Simulation summary

Within r²SCAN, an O atom (bonded to 2 In and 2 Ga; 3.52 Å from the defect) at an O vacancy holding one H (charge -1; as H on metal; the missing O was bonded to 1 In and 2 Ga; nearest metals Ga at 1.7 Å, Ga at 1.9 Å, In at 2.2 Å, In at 3.2 Å and Ga at 3.5 Å) in amorphous indium-gallium oxide (1:2 In:Ga) (remark: not checked against measurements; a learned potential made the glass; the structure isn't a minimum in HSE06; metals trap two of the electrons, and in HSE06 such forms are almost never as stable as charge +1; without the cell's charged background, about 0.2 eV higher per unit of positive charge; with the core hole its sign may differ) is found to have an initial-state O 1s core-level binding energy shift relative to the O average in the defect-free film of -0.29 eV and an O 1s BE shift (initial state only, same atom, defective minus pristine) of 0.11 eV.

Within r²SCAN, an O atom (bonded to 1 In and 3 Zn; to 1 In and 2 Zn without the defect; 2.21 Å from the defect) at an O vacancy (charge +2; the missing O was bonded to 2 In and 2 Zn; nearest metals In at 2.1 Å, Zn at 2.4 Å, In at 2.5 Å, Zn at 2.7 Å and Zn at 2.9 Å) in amorphous In-Ga-Zn-O (In:Ga:Zn = 5:1:3) (remark: not checked against measurements; a learned potential made the glass; includes a lasting rearrangement of the glass; without the cell's charged background, about 0.2 eV higher per unit of positive charge; with the core hole its sign may differ) is found to have an initial-state O 1s core-level binding energy shift relative to the O average in the defect-free film of 0.19 eV and an O 1s BE shift (initial state only, same atom, defective minus pristine) of 0.18 eV.

An O atom (bonded to 3 In; 3.19 Å from the defect) at an O vacancy with one H 2.6 Å away (charge -1; as H on metal; the missing O was bonded to 2 In and 1 Ga; the metals nearest to the vacant site are Ga at 1.6 Å, In at 1.9 Å, In at 2.0 Å, Ga at 3.6 Å and In at 3.7 Å) in amorphous indium-gallium oxide (1:1 In:Ga) was studied in r²SCAN (remark: not checked against measurements; a learned potential made the glass; metals trap two of the electrons, and in HSE06 such forms are almost never as stable as charge +1; without the cell's charged background, about 0.2 eV higher per unit of positive charge; with the core hole its sign may differ), where its initial-state O 1s core-level binding energy shift relative to the O average in the defect-free film equals -0.02 eV and its O 1s BE shift (initial state only, same atom, defective minus pristine) equals -0.05 eV.

Within r²SCAN, an O atom (bonded to 3 Ga; 3.53 Å from the defect) at interstitial H (charge +1; as a hydroxyl; nearest metals Ga at 2.4 Å, Ga at 2.7 Å, Ga at 3.1 Å, Ga at 3.3 Å and Ga at 3.3 Å) in amorphous Ga2O3 (remark: not checked against measurements; a learned potential made the glass; without the cell's charged background, about 0.2 eV higher per unit of positive charge; with the core hole its sign may differ) is found to have an initial-state O 1s core-level binding energy shift relative to the O average in the defect-free film of 0.27 eV and an O 1s BE shift (initial state only, same atom, defective minus pristine) of 0.16 eV.

Within r²SCAN, an O atom (bonded to 3 Ga; 3.30 Å from the defect) at an O vacancy (charge +2; the missing O was bonded to 3 Ga; nearest metals Ga at 1.8 Å, Ga at 2.0 Å, Ga at 2.3 Å, Ga at 2.5 Å and Ga at 3.2 Å) in amorphous In-Ga oxide (In:Ga = 1:5) (remark: not checked against measurements; a learned potential made the glass; includes a lasting rearrangement of the glass; without the cell's charged background, about 0.2 eV higher per unit of positive charge; with the core hole its sign may differ) is found to have an initial-state O 1s core-level binding energy shift relative to the O average in the defect-free film of 0.72 eV and an O 1s BE shift (initial state only, same atom, defective minus pristine) of 0.33 eV.

Within r²SCAN, an O atom (bonded to 2 In and 2 Zn; 3.22 Å from the defect) at an O vacancy holding one H (charge +1; as H on metal; the missing O was bonded to 4 Zn; nearest metals Zn at 1.9 Å, Zn at 2.0 Å, Zn at 2.1 Å, Zn at 2.1 Å and Zn at 3.5 Å) in amorphous In-Zn oxide (In:Zn = 1:5) (remark: not checked against measurements; a learned potential made the glass; without the cell's charged background, about 0.2 eV higher per unit of positive charge; with the core hole its sign may differ) is found to have an initial-state O 1s core-level binding energy shift relative to the O average in the defect-free film of 0.23 eV and an O 1s BE shift (initial state only, same atom, defective minus pristine) of 0.11 eV.

An O atom (neighbours In at 2.07 Å (which has 6 O), In at 2.14 Å (6 O), In at 2.15 Å (5 O), In at 2.61 Å (7 O); 2.58 Å from the defect) at interstitial H (charge -1; as H on metal; nearest metals In at 1.9 Å, In at 1.9 Å, In at 2.4 Å, In at 3.1 Å and In at 3.2 Å) in amorphous In-Ga oxide (In:Ga = 3:1) was studied in r²SCAN (remark: not checked against measurements; a learned potential made the glass; usually not the lowest form at this charge; without the cell's charged background, about 0.2 eV higher per unit of positive charge; with the core hole its sign may differ), where its initial-state O 1s core-level binding energy shift relative to the O average in the defect-free film equals -0.50 eV and its O 1s BE shift (initial state only, same atom, defective minus pristine) equals -0.60 eV.

An O atom (bonded to 1 In and 2 Ga; 3.48 Å from the defect) at interstitial H (charge +1; as a hydroxyl; nearest metals In at 2.5 Å, In at 2.6 Å, Ga at 2.9 Å, In at 3.2 Å and In at 3.5 Å) in amorphous InGaZnO4 of low density (5.53 g/cm³) was studied in r²SCAN (remark: not checked against measurements; a learned potential made the glass; without the cell's charged background, about 0.2 eV higher per unit of positive charge; with the core hole its sign may differ), where its initial-state O 1s core-level binding energy shift relative to the O average in the defect-free film equals 0.91 eV and its O 1s BE shift (initial state only, same atom, defective minus pristine) equals 0.07 eV.